First-principles data

| Formula | Method | Shortest bond from adsorbate O to surface Ir [Å] | Longest O-C bond length within the adsorbate [Å] | C-C bond length within the adsorbate [Å] | C-F bond length within the adsorbate [Å] |
|---|---|---|---|---|---|
| OC(O)CFO_ads on iridium (100) | rev-vdW-DF2 | 2.07 | 1.27 | 1.53 | 1.35 |